First-principles data

compound & space group & system & theory & average Mg–O bond length over 3 bonds to the defect Mg [Å] \\
\hline
α-Al$_{2}$O$_{3}$ & R$\bar{3}$c, No. 167 & substitutional Mg impurity at the Al site (Mg$_{Al}$), charge state -1, C3 symmetry & RPBE at r2SCAN's lattice & 1.940 \\